Simulation summary

- LaMnO₄ in #14: r2SCAN+U vibrational free energy (50 K) 66 meV/atom, vibrational free energy (100 K) 64 meV/atom, vibrational free energy (200 K) 52 meV/atom, vibrational free energy (298 K) 33 meV/atom, vibrational free energy (600 K) -62 meV/atom, vibrational free energy (1000 K) -242 meV/atom
- Ba₂ZnGe₂OS₆ in #113: r2SCAN vibrational free energy (50 K) 40 meV/atom, vibrational free energy (100 K) 36 meV/atom, vibrational free energy (200 K) 18 meV/atom, vibrational free energy (298 K) -9 meV/atom, vibrational free energy (600 K) -134 meV/atom, vibrational free energy (1000 K) -358 meV/atom